formula & symmetry & case & method & out-of-plane strain normal to (11$\bar{2}$0) [%] \\
\hline
thallium indium sulfide-III & P6$_3$/mmc, No. 194 & (11$\bar{2}$0) plane strained biaxially by +1% & PBEsol & -0.808 \\